Simulation summary

Q: What does r2SCAN+rVV10 give for a rearranged model of free-OH-bearing amorphous SiO2 with HF adsorbed at an areal density of 4.1 nm⁻² (1.45 nm² cell) (remark: a rebuilt layer, which a real surface needn't reach; from a provisional projection; one patch of a glass that a learned potential made)?
A: The mean H-O ICOHP (added H bonded to 1 O) is -9.30 eV and the mean H-O bond order ICOBI (added H bonded to 1 O) is 0.76.

Task: estimate the CCSD(T)//ωB97X-D3(BJ) result for the gas-phase dissociation SiMe2F → SiMe2 + F (remark: not checked against measurements).
Answer: bond dissociation energy at 0 K 5.49 eV

Q: What does HSE06 ΔSCF on r2SCAN+rVV10 geometries give for a surface Si atom (bonded to 3 N, and to C of the adsorbate; 0.2 Å below the adsorbate-free surface's top heavy atom; Si-N 1.62 to 1.88 Å, Si-adsorbate C 1.92 Å) beside reacted SiMe3(NMe2) (split into C4H11NSi (on N and Si), H (on N) and CH3 (on Si)) on bare β-Si3N4(0001) (coverage 0.67 per nm²) (remark: its lab check passed, but had no case like this; the surface is metastable, as it has a lower form; other products may be lower)?
A: The core-level Si 2p3/2 binding energy (from the vacuum level of the adsorbate-free surface, calibrated to one measured line) is 106.26 eV and the core-level Si 2p3/2 binding-energy shift (relative to the substrate's own line) is -0.55 eV.

Q: What does B2GP-PLYP-D3(BJ)//ωB97X-D3(BJ) give for the gas-phase dissociative ionization e⁻ + Me-amd → CH3NC(CH3)NCH2⁺ + H + 2 e⁻ (parent molecule: the neutral radical of the N,N'-dimethylacetamidinato ligand) (remark: not checked against measurements)?
A: The thermochemical threshold energy at 0 K is 9.95 eV.

Task: estimate the rev-vdW-DF2//r2SCAN+rVV10 result for the reaction EtI → I* + C2H5* (EtI = iodoethane) on bare Cu(111) surface (0.88 nm² cell) (remark: not checked against measurements).
Answer: reaction energy (from the separated reactants to the adsorbed products) -1.29 eV

Q: What does PBEsol ΔSCF on r2SCAN+rVV10 geometries give for a Cl atom (bonded to Si of the surface) of reacted PCl3 (split into Cl2P (on Si) and Cl (on Si)) on dimerized Si(100) (2×1) with a monolayer of H, one on each dimer atom (coverage 0.85 per nm²) (remark: not checked against measurements; other products may be lower)?
A: The core-level Cl 2p3/2 binding-energy shift (relative to Cl bonded to P in gaseous PCl3) is -2.48 eV.

Task: estimate the r²SCAN result for the 11 O atoms (those within 4 Å of the defect) at an O vacancy (charge +2; the missing O was bonded to 1 Ga and 2 Zn; nearest metals Zn at 1.9 Å, Ga at 2.4 Å, Zn at 2.5 Å, Ga at 2.8 Å and Zn at 3.6 Å) in amorphous phase of In-Ga-Zn-O with 1:3:6 cation stoichiometry (remark: not checked against measurements; a learned potential made the glass; without the cell's charged background, about 0.2 eV higher per unit of positive charge).
Answer: mean initial-state O 1s binding-energy shift (relative to the same atoms without the defect) 0.02 eV

Task: estimate the HSE06 on r2SCAN geometries result for a Ga atom (with a share of the trapped electrons; neighbours O at 1.83, 1.88 and 1.95 Å; nearest metal Ga at 2.87 Å; 1.61 Å from the defect) at an O vacancy (charge 0; the missing O was bonded to 2 Ga and 1 Zn; nearest metals Ga at 1.6 Å, Ga at 1.7 Å, Zn at 1.8 Å, Ga at 3.7 Å and Zn at 3.9 Å) in amorphous phase of In-Ga-Zn-O with 1:3:2 cation stoichiometry (remark: such values missed their lab check; a learned potential made the glass).
Answer: quadrupole coupling C_Q of ⁷¹Ga 15.0 MHz and field-gradient asymmetry η 0.74

Q: What does r²SCAN give for Ru-site Fe at the (110) generalized stacking fault, at the energy maximum along the [001] slip path, in RuAl (Pm-3m, cubic) (remark: this method probably overstates the magnetism)?
A: The magnetic moment of Fe (on the site nearest the fault plane) is 2.67 μB and the magnetic moment of Fe (far from the fault) is 2.79 μB.

Task: estimate the r²SCAN result for Fe on Al's site in Al3Sc (Pm-3m) (rich limits set by the pure elements or spontaneous vacancies, ignoring other compounds) (remark: not checked against measurements).
Answer: solution energy (Al-rich, Fe from bulk Fe) 0.48 eV and solution energy (Sc-rich, Fe from bulk Fe) -0.18 eV

Q: What does r2SCAN+rVV10 give for an individual Ar atom on a suspended single-layer h-BN membrane with an isolated nitrogen monovacancy (the relaxed defect's two sides differ, and one is called the upper, at the transition state for passing through)?
A: The deformation energy of the sheet is 5.02 eV, the net spin moment is 1 μB, the size of the largest atomic moment that opposes the main one (in its PAW sphere) is 0.36 μB and the size of the largest atomic moment (in its PAW sphere) is 0.37 μB.

Task: estimate the ωB97M-V//ωB97X-D3(BJ) result for gaseous AsOBr3 (name: tribromooxoarsenic) (remark: not checked against measurements).
Answer: vertical ionization energy 10.78 eV, adiabatic ionization energy 10.11 eV, vertical electron affinity 2.03 eV, adiabatic electron affinity 3.15 eV and anion vertical detachment energy 4.04 eV

Task: estimate the LDA result for tetragonal (P42/nmc) ZrO2 with Al on 6.25% of the cation sites and Ta on 6.25% of the cation sites (stress-free, one quasi-random Zr28Al2Ta2O64 cell) (remark: the same calculation in r2SCAN+rVV10 missed its lab check).
Answer: energy relative to the polar Pca21 phase -3.5 meV per formula unit

Q: What does GGA-PBEsol give for the perovskite polymorph of CaTiO3 ((001) film clamped to the lattice of SrVO3, space group P21/m, pseudocubic axes a ≤ b) (remark: the same calculation in r2SCAN+rVV10 missed its lab check; its symmetry isn't settled; r2SCAN+rVV10 missed a lab check of how strain shifts anatase's soft mode)?
A: The soft-mode frequency along a is 22 cm-1, the soft-mode frequency along b is -14 cm-1, the soft-mode frequency along c is 22 cm-1, the soft-mode share of the ionic permittivity along a is 0.98, the soft-mode share of the ionic permittivity along b is 0.99 and the soft-mode share of the ionic permittivity along c is 0.48.

Q: What does rev-vdW-DF2 give for the reaction IrH* → Ir* + H* on Ir(111) (remark: this method missed its lab check)?
A: The activation barrier from the adsorbed reactant is 0.40 eV.

Task: estimate the HISS + transition-state theory with a kT/h prefactor result for model 2 of the a-SiO2/a-InGaZnO4 interface with a nearby oxygen vacancy (1.2 Å into the amorphous InGaZnO4 from interface 1, total charge +1, reaction: H in the O vacancy → the vacancy + H on a nearby anion) (remark: one path at one site in one model; not checked against measurements).
Answer: log10 of the zero-point-corrected forward rate per second (at 125 °C) -5.3 and log10 of the zero-point-corrected forward rate per second (at 400 °C) 2.4

Task: estimate the r2SCAN+rVV10 result for Co(CO)3(NO) adsorbed on the bare (110) facet of Mo (coverage 0.89 per nm², intact) (remark: this method missed its lab check).
Answer: adsorption energy (negative if bound) -5.94 eV

Q: What does HSE06 on r2SCAN geometries give for an O atom (bonded to 1 In and 3 Zn at 1.96 to 2.22 Å) in amorphous phase of In-Ga-Zn-O with 1:1:4 cation stoichiometry (defect-free, quenched sample 1) (remark: such values missed their lab check; a learned potential made the glass)?
A: The quadrupole coupling C_Q of ¹⁷O is -3.60 MHz.

Q: What does transition-state theory with Eckart tunneling on r2SCAN-D4//ωB97X-D3(BJ) give for TaF5 + CH3CH(CH3)OH → Ta(CH3CH(CH3)O)F4 + HF (protonolysis, gas phase) (remark: the same calculation in ωB97M-V missed its lab check on rates; overstated, as the saddle lies below the reactants)?
A: The log10 of the rate constant in cm³ molecule⁻¹ s⁻¹ (100 °C, high-pressure limit) is -12.5, the log10 of the rate constant in cm³ molecule⁻¹ s⁻¹ (200 °C, high-pressure limit) is -13.0, the log10 of the rate constant in cm³ molecule⁻¹ s⁻¹ (300 °C, high-pressure limit) is -13.3 and the log10 of the rate constant in cm³ molecule⁻¹ s⁻¹ (400 °C, high-pressure limit) is -13.6.

Task: estimate the r2SCAN ΔSCF result for a Zn atom (neighbours O at 1.88, 1.90 and 2.39 Å; H at 1.75 Å; nearest metal Zn at 2.70 Å; 1.75 Å from the defect) at an O vacancy holding one H (charge +1; as H on metal; the missing O was bonded to 2 In and 2 Zn; nearest metals In at 2.1 Å, Zn at 2.2 Å, In at 2.5 Å, Zn at 2.7 Å and Zn at 2.7 Å) in non-crystalline In-Zn oxide of metal composition In:Zn = 1:3 (remark: not checked against measurements; a learned potential made the glass; without the cell's charged background, about 0.2 eV higher per unit of positive charge).
Answer: core-level Zn 2p binding-energy shift (relative to its element's mean in the defect-free film) 1.03 eV

Q: What does r2SCAN + transition-state theory with a kT/h prefactor give for an As DB [one Al, one Ga, one In back-bonded] near the Al2O3/As-terminated In0.5Ga0.5As(001) interface (1.1 Å into the In0.5Ga0.5As from interface 1, the upper As-terminated (001) face of In0.5Ga0.5As against Al2O3, total charge 0, reaction: As-H → bare As + H in a nearby bond) (remark: one path at one site in one model; the bonds that change differ from those named; not checked against measurements)?
A: The log10 of the zero-point-corrected forward rate per second (at 125 °C) is -1.4, the log10 of the zero-point-corrected forward rate per second (at 400 °C) is 4.7, the log10 of the zero-point-corrected reverse rate per second (at 125 °C) is 8.7 and the log10 of the zero-point-corrected reverse rate per second (at 400 °C) is 10.6.

Task: estimate the HSE result for an Au interstitial defect (Au_i) in cubic Y2O3 (with the pure elements as reservoirs) (remark: a lower state may be missing; the guest may have taken a host atom's site; not checked against measurements).
Answer: formation energy with Fermi level at valence band top (charge -1) 8.82 eV

Task: estimate the B2GP-PLYP-D3(BJ)//ωB97X-D3(BJ) result for the fragmentation of gas-phase CH3CF=CH2 into neutral CH2CFCH2 and the atomic hydrogen anion upon electron capture (parent molecule: 2-fluoropropene) (remark: not checked against measurements).
Answer: thermochemical threshold energy at 0 K 3.23 eV

Q: What does r2SCAN+rVV10 with HSE06 band edges give for In-site Ti (TiIn) in InAs (in the growth that favours it most, with chemical potentials relative to the elements of -1.46 eV for Ti and 0 eV for In) (remark: not checked against measurements)?
A: The formation energy with Fermi level at valence band top (charge +1) is 1.00 eV and the formation energy with Fermi level in mid gap is 1.22 eV.

Task: estimate the r2SCAN+rVV10 result for (cyclopentadienyl)trimethoxohafnium adsorbed on a full inhibitor layer of acetic acid (bound by AcOH → C2H3O2* + ½ H2; 7.6 per nm²) on bare Ru(0001) surface (1.57 nm² cell) (remark: not checked against measurements).
Answer: molecular adsorption energy (negative if bound) -0.55 eV

Task: estimate the r2SCAN+rVV10 result for anatase TiO2 with 1 Ga for Ti and 1 interstitial H in 8 formula units (lowest arrangement found, stress-free, space group P1) (remark: not checked against measurements).
Answer: effective coordination number of Ga 6, largest displacement of Ga from its ideal site 0.04 Å, largest displacement of O from its ideal site 0.43 Å, mean bond length of H 0.979 Å, shortest bond of H 0.979 Å and effective coordination number of H 1

Q: What does ωB97X-D3(BJ) give for the encounter complex of Co(CO)3 and HCl en route to the oxidative-addition product CoHCl(CO)3 in the gas phase (doublet)?
A: The entropy at 298 K and 1 bar relative to the separated reactants is -108.7 J/(mol K), the total Hirshfeld charge on the first reactant's atoms is -0.20 e and the net spin population on the first reactant's atoms is 0.98.

Q: What does transition-state theory on HSE06-D3(BJ)//r2SCAN+rVV10 give for the reaction Mo(cht)(CO)3 → Mo(cht)(CO)2* + CO (Mo(cht)(CO)3 = tricarbonyl(cycloheptatriene)molybdenum) at a full inhibitor layer of butylphosphonic acid (bound by BuPO3H2 + OH* → PC4H10O3* + H2O; 5.4 per nm²) on amorphous Al2O3 with 7.2 OH per 100 Å² of surface (1.11 nm² cell, gas at 10 Pa) (remark: not checked against measurements; from a constrained structure, not a true saddle; one patch of a glass that a learned potential made; the final products' energy is unknown; the reference layer relaxed to a lower form; the slab has a lower form; with estimated vibrations)?
A: The log10 of the net rate per site in s⁻¹, ignoring competing reactions (150 °C) is -159.1, the log10 of the net rate per site in s⁻¹, ignoring competing reactions (250 °C) is -129.2 and the log10 of the net rate per site in s⁻¹, ignoring competing reactions (350 °C) is -108.8.

Q: What does PBE0-D3(BJ)//ωB97X-D3(BJ) give for the gas-phase ion-pair formation e⁻ + TiO(OH) → TiO⁺ + OH⁻ + e⁻ (remark: not checked against measurements)?
A: The thermochemical threshold energy at 0 K is 9.83 eV.

Q: What does r2SCAN with semicore states give for a Ga atom (bonded to 4 O at 1.87 Å) in amorphous phase of In-Ga-Zn-O with 2:1:1 cation stoichiometry (defect-free, quenched sample 7) (remark: such values missed their lab check; a learned potential made the glass)?
A: The quadrupole coupling C_Q of ⁷¹Ga is 16.1 MHz.

Task: estimate the r2SCAN+rVV10 result for polar orthorhombic (Pca21) ZrO2 with Y on 12.5% of the cation sites and Ta on 12.5% of the cation sites (stress-free, one quasi-random Zr24Y4Ta4O64 cell, single domain, axis 1 the long one and 3 along the polarization as counted from fluorite) (remark: not checked against measurements).
Answer: piezoelectric constant e33 -1.89 C/m², piezoelectric constant e31 -2.01 C/m², piezoelectric constant e32 -1.92 C/m², piezoelectric constant e15 -0.29 C/m² and piezoelectric constant e24 0.76 C/m²

Task: estimate the r2SCAN+rVV10 on rescaled rev-vdW-DF2 geometries result for a subsurface Cl interstitial in NiSi(010) (Ni/Si termination) (axes b < a < c, 1.7 Cl atoms/nm², most stable site 2.15 to 4.3 Å deep) (remark: the same calculation in rev-vdW-DF2 missed its lab check on pure metals; a host atom moved far off its site; metastable, as a structure with a displaced host atom lies over 1 eV lower).
Answer: absorption energy (Cl taken from gaseous HCl minus ½ H2, negative if exothermic) 5.87 eV and energy relative to Cl on the surface 7.27 eV